{"compound": "freestanding (101)-oriented tetragonal HfO2 (P42/nmc) thin film with a thickness of 5 cation layers", "system": "both surfaces with 1 × (2 Cl in place of one O) per 45 Å² cell each, indexed to a 3.6 Å × 3.6 Å × 5.2 Å cell", "method": "r2SCAN+rVV10", "remark": "not checked against measurements", "surface stress along the cell's 7.13 Å edge (positive if tensile) [N/m]": 1.63, "surface stress perpendicular to the cell's 7.13 Å edge (positive if tensile) [N/m]": 3.01, "magnitude of the shear surface stress along the cell's 7.13 Å edge [N/m]": 0.23}